r2SCAN+rVV10 gives the band of the Si-O stretch of OH bonded to La and Si (mixed with the motion of the slab's own bonds; the higher in wavenumber of 2 such; one mode per cell) at the reacting site after the step La-O-H* + HfCl4 → La-O-HfCl3* + HCl (earlier: LaCp3 binds at O-H and loses Cp as CpH, then H2O replaces the grafted group's Cp with OH, releasing CpH (twice)) on (101) surface of α-cristobalite SiO2 with 4.9 Q³ silanols/nm² (A_cell = 1.6 nm²) (remark: such values missed their lab check in r2SCAN+rVV10; the product may have lower forms) a harmonic wavenumber of 946 cm-1 and a harmonic wavenumber with D in place of H of 931 cm-1.